Compound & Case & Method & Remark & Result \\
\hline
unsupported 8-cation-layer HfO₂ (112) slab cleaved from the tetragonal P42/nmc phase & indexing cell 3.6 Å × 3.6 Å × 5.2 Å, HCl uptake of 3 per 36 Å² per side & r2SCAN+rVV10 & not checked against measurements; it may have no barrier to the lower form; only metastable & surface energy (mean of both faces, relative to the crystal and free HCl at 0 K) -0.19 J/m²; energy relative to the bulk monoclinic (P21/c) phase and free HCl at 0 K 74.7 meV per cation; energy change from the bare film (per HCl taken up, negative if favorable) -1.721 eV; energy above the lowest structure found for this film 99 meV per cation \\
free-standing (100) slab of monoclinic (P21/c) Hf₀.₅Zr₀.₅O₂ with 6 cation layers & Hf/Zr in alternate layers, double-sided adsorption, 1 HCl per side, cell area 27 Å² & one-shot HSE06 on r2SCAN+rVV10 orbitals and geometries & not checked against measurements & surface energy (mean of both faces, relative to the crystal and free HCl at 0 K) 0.65 J/m²; energy relative to the bulk monoclinic (P21/c) phase and free HCl at 0 K 186.0 meV per cation; energy change from the bare film (per HCl taken up, negative if favorable) -1.826 eV \\
cubic-derived (Fm-3m) ZrO₂ (111) film with 3 layers of metal ions and vacuum on both sides & no adsorbates, symmetry imposed & HSE06 on r2SCAN+rVV10 geometries & not checked against measurements; keeps its phase only while its symmetry is held & surface energy (mean of both faces) 0.98 J/m²; energy relative to the bulk monoclinic (P21/c) phase 624.1 meV per cation; magnitude of the difference between its faces' vacuum levels 0.00 eV \\